DFT results

DFT-r2SCAN gives CrVO4-type AlPO$_{4}$ a hole self-trapping energy of 0.83 eV and a STH level depth of 2.37 eV.